First-principles data

formula	system	method	remark	result
a-GaZnO (Ga:Zn = 1:1)	Ga atom (bonded to 4 O at 1.85 to 1.93 Å), pristine, quenched model 4	r2SCAN with semicore states	such values missed their lab check; a learned potential made the glass; the sign means little, as η is near 1	⁷¹Ga quadrupole coupling constant (C_Q) 19.4 MHz
clean GaN(10-10) surface with one substitutional scandium atom at the nearest like top-layer site not directly bonded to the reacting site	reaction Ga(CH3)3(g) → Ga(CH3)2* + CH3* (dissociative adsorption; Ga(CH3)2 goes to the N atom and CH3 to the Ga atom) at two bonded surface atoms (bare Ga and bare N), surface cell area 1.32 nm²	r2SCAN+rVV10	this method missed its lab check on barriers	forward reaction barrier from the adsorbed state 0.09 eV; transition-state energy relative to the separated reactants -1.96 eV; E_a,rev 0.61 eV
Zn diffusion along the Σ11 (113)[1-10] symmetric tilt grain boundary in fcc Rh	-	DFT-PBEsol	the same calculation in r2SCAN missed its lab check	sum of migration energy along [1-10] and any defect formation energy 2.59 eV; sum of migration energy along [33-2] and any defect formation energy 3.45 eV; minimum activation energy over directions, referenced to bulk diffusion -1.22 eV; segregation-corrected activation energy difference, Q_gb + E_seg − Q_bulk (easiest direction) -1.37 eV
non-crystalline Ga2O3	O atom (bonded to 3 Ga; 3.69 Å from the defect) at interstitial H (charge +1; as a hydroxyl; nearest metals Ga at 2.4 Å, Ga at 2.7 Å, Ga at 3.1 Å, Ga at 3.3 Å and Ga at 3.3 Å)	DFT-r2SCAN	such values missed their lab check; a learned potential made the glass	¹⁷O quadrupole coupling constant (C_Q) 4.83 MHz; η_Q 0.44